{"formula": "CdPb3SSeTe2", "sg": "Cm", "xc": "PET-MAD-S 1.6 (machine-learned potential)", "ΔEf [eV atom⁻¹]": -0.57}